Compound	Symmetry	System	Functional	Calculated E_g [eV]
hexagonal Zn6AgPd2	P-62m	-	HSE06	0.0
orthorhombic Si4C3Ge	Pmm2	-1% equibiaxial strain in (001)	HSE06	0.0
monoclinic In3Sc2Ca	P2/m	-	HISS	0.0
rhombohedral HgMg4STe4	R3m	-	LDA	0.7